First-principles data

GGA-PBEsol predicts that Y3La (Pm-3m) has a longitudinal speed of sound in a polycrystal of 3.503 km/s, a transverse speed of sound in a polycrystal of 1.924 km/s and an elastic Debye temperature of 201.4 K.